Simulation summary

[r²SCAN+rVV10//rev-vdW-DF2] CH₂C(CH)CH* → CH₂CCH* + CH* on Al/Ru-terminated RuAl(110) (remark: not checked against measurements; the slab's lower magnetic state isn't used): reaction energy E_rxn, non-interacting separate adsorbates = -0.81 eV
[r²SCAN+rVV10//rev-vdW-DF2] SiH₂Cl₂ adsorbed on Ni/Si-terminated NiSi(111) precovered with 1.3 iPr-amd per nm², 1.54 nm² cell, iPr-amd: N,N'-diisopropylacetamidinate (remark: the same calculation in rev-vdW-DF2 missed its lab check on clean surfaces): ΔE_ads (negative for stable adsorption) = -0.55 eV
[HISS] C on O's site with added H near the interface of amorphous Al2O3 on amorphous InGaZnO4, 1.2 Å into the amorphous InGaZnO4 from interface 1 (remark: one site in one model; a metastable level in HSE06; the glass itself may hold the carrier; its depth differs with its charge; the same calculation in HSE06 missed its lab check): E(0/-1) − E_V, with E_V of amorphous InGaZnO₄ = 3.45 eV
[DFT (PBEsol)] Ta (Im3̄m, #229), Cr_Ta at a ⟨100⟩-type edge dislocation, b = ⟨100⟩, line direction ⟨011⟩, slip plane (011), defect spacing of 9.3 Å along the line (remark: the same calculation in r2SCAN missed its lab check): defect–dislocation binding energy, positive for attraction = 1.28 eV
[DD-PBE0 on HSE06 geometries] rutile GeO₂, Hg substituting for Ge (Hg_Ge), charge 0, spin 1, about D2h symmetry, nucleus: Hg with 6 O at 2.06 to 2.08 Å, part of the defect and with the most spin (remark: the isotropic part lacks core polarization): isotropic ¹⁹⁹Hg hyperfine coupling a = -1314 MHz, anisotropic ¹⁹⁹Hg hyperfine constant b (A∥ = a + 2b) = -21.5 MHz
[rev-vdW-DF2] the reaction Mo((CH3)3CN)2Cl2* → Mo((CH3)3CN)Cl2* + (CH3)3CN* on Mo(110) precovered with 11.4 O per nm², 1.75 nm² cell (remark: the layer has a lower arrangement that the search missed; the layer rearranges into a higher form than its reference, and a lower one may exist): Mo-N bond length in the transition state (breaking bond) = 2.84 Å, transition-state imaginary-mode wavenumber with immobile slab atoms, sign dropped = 90 1/cm, net atomic Bader charges summed over the adsorbate in the transition state = -1.05 e, ZPE correction to the forward barrier = -0.02 eV
[transition-state theory with Eckart tunneling on ωB97M-V//ωB97X-D3(BJ)] gas-phase abstraction SiH(N(CH3)2)3 + CH3 → SiH(N(CH2)(CH3))(N(CH3)2)2 + CH4: high-pressure-limit log₁₀(reaction efficiency per collision) at 100 °C = -8.3, high-pressure-limit log₁₀(reaction efficiency per collision) at 200 °C = -7.6, high-pressure-limit log₁₀(reaction efficiency per collision) at 300 °C = -7.0, high-pressure-limit log₁₀(reaction efficiency per collision) at 400 °C = -6.5
[one-shot HSE06 on r²SCAN+rVV10 orbitals and geometries] vacuum-separated Hf₀.₅Zr₀.₅O₂ (010) slab containing 6 cation planes and constructed from the non-centrosymmetric orthorhombic structure (space group Pca2_1), polar axis c, Hf and Zr in alternate planes, 2×1 cell, bare, doped with 2 N for O and 1 O vacancy per 53 Å² cell, dopants in the second cation layer (remark: not checked against measurements): energy of solution of nitrogen from NH₃, releasing H₂O = 2.455 eV per N
[G0W0@ωB97X-D3(BJ)//ωB97X-D3(BJ)] gaseous Sn(vinyl)3, name: trivinyltin (remark: not checked against measurements): binding energy of occupied level 1 counted down from the HOMO, degenerate levels counted once = 7.5 eV, binding energy of occupied level 2 counted down from the HOMO, degenerate levels counted once = 10.0 eV, binding energy of occupied level 3 counted down from the HOMO, degenerate levels counted once = 10.4 eV, binding energy of occupied level 4 counted down from the HOMO, degenerate levels counted once = 10.6 eV, binding energy of occupied level 5 counted down from the HOMO, degenerate levels counted once = 13.1 eV, binding energy of occupied level 6 counted down from the HOMO, degenerate levels counted once = 13.9 eV
[optB86b-vdW] bilayer of boron phosphide on MoSSe (S-Mo-Se from the bottom) in AbA Ca stacking, atomic planes listed from the bottom, A/B/C for anions, layers strained to share one in-plane unit cell (remark: not checked against measurements): electrostatic potential step Δφ across the slab (vacuum above minus below) = 904.8 mV, wavenumber of the rigid-layer breathing mode = 51.2 1/cm
[r2SCAN meta-GGA] amorphous InGaZnO_x (In/Ga/Zn molar ratio 1/4/1), O atom (bonded to 1 In and 2 Ga; 2.88 Å from the defect) at interstitial H (charge -1; as H on metal; nearest metals Zn at 1.7 Å, Zn at 1.7 Å, Ga at 2.6 Å, Ga at 3.1 Å and In at 3.3 Å) (remark: not checked against measurements; a learned potential made the glass; usually not the lowest form at this charge; without the cell's charged background, about 0.2 eV higher per unit of positive charge; with the core hole its sign may differ): initial-state oxygen 1s core-electron binding energy minus its mean value in the film without defects = -0.35 eV, change in the atom's initial-state O 1s binding energy on introducing the defect = -0.04 eV
[r²SCAN+rVV10] amorphous InGaZnO4, reaction Zn-O + HCl → Zn-Cl + H-O of one molecule with one Zn-O bond, at one 1.92 Å bond picked for a low transition state, with the attacked Zn bonded to 4 O, and the leaving O to 2 Ga and 1 Zn at angles of 122° and 123° to the bond (remark: this method missed its lab check on reaction energies; a learned potential made the glass; other bonds change too; the search is unsure in glasses with a metal; the molecule falls apart with no barrier; the attacked bond doesn't fully break; the energy may include a settling of the glass): Gibbs energy of reaction Δ_rG (25 °C, all partial pressures 1 bar) = 0.04 eV, Gibbs energy of reaction Δ_rG (400 °C, all partial pressures 1 bar) = 0.64 eV, Gibbs energy of reaction Δ_rG (900 °C, all partial pressures 1 bar) = 1.42 eV
[r2SCAN meta-GGA] wurtzite GaN, Cd–vacancy defect pair (Cd_Ga–V_Ga), net magnetization 1 μB (q = +1), 0 μB (q = 0) (remark: the same atoms are lower as another defect; from an extrapolated curve; such barriers missed their lab check, and real ones can be far lower): classical hole-capture energy barrier from the crossing of the configuration-coordinate curves, initial charge 0 = 0.04 eV
[r²SCAN+rVV10] diamond(100)-(2×1), with one H on each dimer atom, after adsorbing 1.0 HCl per nm², 1.01 nm² cell (remark: a rebuilt layer, which a real surface needn't reach; this method missed its lab check on level shifts): highest occupied energy level in the top half of the slab with respect to vacuum = -4.76 eV, lowest unoccupied state in the upper half of the slab, referenced to the vacuum level = -0.55 eV
[RPBE//r²SCAN+rVV10] clean Ge(111)-2×2 adatom surface, reaction SnH4(g) → SnH3* + H* (dissociative adsorption; SnH3 goes to the Ge rest atom and H to the Ge adatom) at an adatom and the nearest rest atom (bare Ge and bare Ge), periodic surface cell, 1.66 nm² (remark: not checked against measurements): adsorption energy before reaction (negative if bound) = 0.16 eV, energy change on going from the separated reactants to the product = -0.56 eV
[r2SCAN meta-GGA] Ti₂AlC (P6₃/mmc, #194), Nb diffusion by exchange with a vacancy, substitutional on the Al site, paired with V_Al (remark: this method missed its lab check; an upper bound; diffusion in real samples may be far faster): E_a for diffusion, equilibrium c_v, vs. bulk Al = 3.70 eV
[r²SCAN on HSE06 geometries] ZrSiO4 (I41/amd), interstitial H next to interstitial H, charge -1, spin 1/2, about C1 symmetry, nucleus: O with 1 Si at 1.61 Å and 2 Zr at 2.22 to 2.23 Å, 2.23 Å from the atom with the most spin (remark: this charge is never the stable one; the sign means little, as η is near 1): oxygen-17 quadrupole coupling constant (QCC) = -2.48 MHz
[r2SCAN meta-GGA] As on Ga's site with added H near the interface of Al2O3 on cation-terminated In0.5Ga0.5As(001), 9.3 Å deep in In₀.₅Ga₀.₅As, measured from interface 2, its cation-terminated (001) bottom face adjoining Al₂O₃ (remark: one site in one model; the passivant doesn't stay bonded at the defect; this method missed its lab check): r(As-H) at charge +1 = 1.520 Å, harmonic-approximation As-H stretch wavenumber ν̃ at q = +1 = 1991 1/cm, anharmonic As–H stretching frequency, charge state +1 = 1861 1/cm, harmonic As–deuterium stretch wavenumber, q = +1 = 1418 1/cm, anharmonic stretch wavenumber of the As-D bond, charge +1 = 1350 1/cm
[r2SCAN meta-GGA] amorphous Ga-Zn oxide (Ga:Zn = 1:2), Zn atom (neighbours O at 1.92, 1.92 and 2.05 Å; H at 1.63 Å; nearest metal Zn at 2.60 Å; 1.63 Å from the defect) at an O vacancy with one H 3.9 Å away (charge -1; as H on metal; the missing O was bonded to 4 Zn; the metals nearest to the vacant site are Zn at 1.6 Å, Zn at 1.8 Å, Zn at 1.9 Å, Zn at 2.1 Å and Zn at 2.9 Å) (remark: not checked against measurements; a learned potential made the glass; it may ionize in a larger cell; metals trap two of the electrons, and in HSE06 such forms are almost never as stable as charge +1; without the cell's charged background, about 0.2 eV higher per unit of positive charge; with the core hole its sign may differ): initial-state zinc 1s core-electron binding energy minus its mean value in the film without defects = 0.33 eV, change in the atom's initial-state Zn 1s binding energy on introducing the defect = 0.12 eV
[HSE06 ΔSCF on r²SCAN geometries] amorphous InGaZnO_x (In/Ga/Zn molar ratio 3/2/1), In atom (with a share of the trapped electrons; neighbours O at 2.09, 2.13 and 2.20 Å; nearest metal In at 2.93 Å; 4.35 Å from the defect) at an O vacancy holding one H (charge -1; as H on metal; the missing O was bonded to 2 In and 1 Ga; nearest metals Ga at 1.9 Å, In at 2.3 Å, In at 2.3 Å, In at 3.3 Å and In at 3.5 Å) (remark: not checked against measurements; a learned potential made the glass; it may ionize in a larger cell; metals trap two of the electrons, and in HSE06 such forms are almost never as stable as charge +1; without the cell's charged background, about 0.2 eV higher per unit of positive charge): In 3d XPS binding energy shift vs. the mean over In atoms in the defect-free film = -0.86 eV
[PBEsol on HSE06 geometries] baddeleyite-type HfO₂, Os substituting for Hf (Os_Hf), charge +2, spin 1, about C1 symmetry, nucleus: O with 1 Os at 1.88 Å and 2 Hf at 2.22 to 2.26 Å, 1.88 Å from the atom with the most spin: a_iso(¹⁷O) = -4.70 MHz, ¹⁷O anisotropic hfi parameter (A∥ − a)/2 = -8.27 MHz, oxygen-17 quadrupole coupling constant (QCC) = -4.72 MHz, net spin within the atom's Voronoi cell = 0.153 electrons
[r2SCAN meta-GGA] non-crystalline In-Zn oxide of metal composition In:Zn = 2:1, O atom (bonded to 3 In; 2.69 Å from the defect) at an O vacancy holding two H (charge +2; as one H on metal and a hydroxyl; the missing O was bonded to 4 In; nearest metals In at 1.9 Å, In at 2.4 Å, In at 2.5 Å, In at 2.9 Å and Zn at 3.5 Å) (remark: not checked against measurements; a learned potential made the glass; without the cell's charged background, about 0.2 eV higher per unit of positive charge; with the core hole its sign may differ): initial-state oxygen 1s core-electron binding energy minus its mean value in the film without defects = 0.04 eV, change in the atom's initial-state O 1s binding energy on introducing the defect = 0.32 eV
[r2SCAN meta-GGA] low quartz (SiO₂), C–vacancy defect pair (C_Si–V_O), total magnetic moment 0 μB for q = +2 and 1 μB for q = +1, metastable configuration at q = +1 (remark: one charge is never the lowest (negative U); an unsure charge correction; such values missed their lab check): reorganization energy in charge state +2, from the optimized geometry of charge state +1 = 2.61 eV, mean number of phonons emitted (Huang–Rhys factor) on relaxing in charge state +2 from the charge +1 geometry = 46, energy of the effective phonon mode at charge +2, 1D configuration coordinate for the +2/+1 transition = 53 meV, reorganization energy in charge state +1, from the optimized geometry of charge state +2 = 1.94 eV, mean number of phonons emitted (Huang–Rhys factor) on relaxing in charge state +1 from the charge +2 geometry = 29, energy of the effective phonon mode at charge +1, 1D configuration coordinate for the +2/+1 transition = 60 meV
[PBE0-D3(BJ) on r²SCAN+rVV10 geometries] Na₂Si₂O₅ in non-crystalline form, reaction Na-O + HF → Na-F + H-O of one molecule with one Na-O bond, for cleavage of one typical Na–O bond of length 2.23 Å, Na center bound to 5 O, departing O bound to 1 Si and 3 Na, angles at O of 97°, 97° and 134° to the bond (remark: a learned potential made the glass; the molecule falls apart with no barrier; the attacked bond doesn't fully break): calculated supercell band gap at Γ in the product state = 6.19 eV
[HISS] H_i near the interfaces of the Hf₀.₅Zr₀.₅O₂/SiO₂/Si(001) stack, 2.3 Å into the amorphous Hf0.5Zr0.5O2 from interface 2, the first interface of SiO2 with Hf0.5Zr0.5O2, bonded to 1 O at charge +1, bonded to 2 Hf at charge -1, Fermi level at the VBM of Si, against H2 molecules (remark: one site in one model; includes a wider rearrangement of the stack; the H stays a proton, with its electrons on the stack's own atoms; not checked against measurements): formation energy of the 0 charge state = 0.62 eV
[r2SCAN meta-GGA] cubic SrTiO3 (Pm-3m) with Hf on 3.7% of the Ti sites (6.2×10²⁰ cm⁻³), periodic array of neutral dopants, at the undoped r2SCAN lattice, no spin-orbit coupling (remark: not checked against measurements; forms that distort the whole host were lower): VBM shift upon doping, with host-core alignment = -0.015 eV, spectral weight retained by the valence band edge = 100 %, Hf character at the top of the valence band = 0.0 %, dopant-induced CB edge shift (host-core reference) = 0.020 eV, spectral weight retained by the conduction band edge = 89 %, Hf character of the CBM = 0.3 %
[HSE06 ΔSCF on r²SCAN+rVV10 geometries] Si0.5Ge0.5(100)-(2×1), with one H on each dimer atom, surface Ge atom (bonded to H and 2 Ge, and to Zn of the adsorbate; 0.1 Å above the adsorbate-free surface's top heavy atom) beside reacted ZnMe2 (split into CH3Zn (on Ge) and CH3 (on Si)), coverage 0.82 per nm² (remark: its lab check passed, but had no case like this; one random arrangement of the alloy; a 3p hole stands in for the 3d one; other products may be lower): binding energy E_b of the germanium 3d5/2 level with respect to the vacuum level of the surface without adsorbates (calibrated to one measured line) = 33.69 eV, binding energy offset of the germanium 3d5/2 photoemission peak from the substrate's own peak = 0.00 eV
[HSE06 ΔSCF on r²SCAN+rVV10 geometries] bare GaAs(110), surface As atom (bonded to 3 Ga, and to Ru of the adsorbate; 0.1 Å below the adsorbate-free surface's top heavy atom) beside intact adsorbed RuO4, coverage 0.74 per nm² (remark: its lab check passed, but had no case like this; partly dissociated, with a bond stretched by over 18%; its calibration, in a metal, may not carry over; a bond of the surface opens): binding energy E_b of the arsenic 3d5/2 level with respect to the vacuum level of the surface without adsorbates (calibrated to one measured line) = 46.33 eV
[r2SCAN meta-GGA] non-crystalline In-Zn oxide of metal composition In:Zn = 5:1, In atom (bonded to 5 O; 3.97 Å from the defect) at an O vacancy (charge +2; the missing O was bonded to 4 In; nearest metals In at 2.3 Å, In at 2.7 Å, In at 2.7 Å, In at 2.9 Å and In at 3.5 Å) (remark: not checked against measurements; a learned potential made the glass; includes a lasting rearrangement of the glass; without the cell's charged background, about 0.2 eV higher per unit of positive charge; with the core hole its sign may differ): initial-state indium 1s core-electron binding energy minus its mean value in the film without defects = -0.04 eV, change in the atom's initial-state In 1s binding energy on introducing the defect = -0.33 eV
[HSE06 hybrid DFT] near-interface O_i at the GaN(0001)/HfO₂ interface, 0.3 Å into the GaN from interface 1, the Ga face, (0001), of GaN against HfO2, bonded to 1 Ga + 1 N at charge 0, bonded to 1 Ga + 2 Hf at charge -2 (remark: one site in one model; the defect moves or rebonds away from this site; its depth differs with its charge): net spin moment, q = -2 = 0.00 μ_B, O–Ga bond length, the shortest bond of the O atom, in charge state -2 = 1.927 Å, IAO charge of the O atom, charge state -2 = -0.77 e
[DD-r²SCAN] 4H-SiC, Al–O defect pair (Al_Si–O_C), global-minimum configuration found for each charge state (remark: not checked against measurements): relaxation volume for q = -1, E_F at the VBM = 5.7 Å³, V_rel (q = -1, E_F = CBM) = 5.3 Å³, sensitivity of the defect formation energy to biaxial tensile strain in the (001) plane, charge state -1, electron chemical potential at the VBM = -124 meV/%, lowest slope of formation energy vs. tensile strain among defect orientations, uniaxial stress along [100], charge -1, Fermi level at the valence band maximum = -141 meV/%, maximum strain derivative of the defect formation energy over orientations, uniaxial tension along [100], charge state -1, Fermi level at the VBM = 13 meV/%
[RPBE//rev-vdW-DF2] cyclo[C(CH2)CCHCHCH] adsorbed on Si-terminated PtSi(011) (axes b < a < c) precovered with 15.8 Si per nm², cell cross-section 1.58 nm^2 (remark: the same calculation in rev-vdW-DF2 missed its lab check on clean surfaces; the surface itself rearranges; the search may have missed a lower arrangement of the layer): formation energy w.r.t. CH₄(g) + H₂(g) = 7.50 eV, change in adsorption energy relative to the clean surface (positive = weaker binding) = -0.22 eV